First-principles data

Calculations on NbS2 in Pa-3 (at 8 GPa) with SCAN (remark: doubtful: it includes the strain energy of another functional's geometry) yield an enthalpy relative to the trigonal prismatic (2H) structure of 381.9 meV/atom.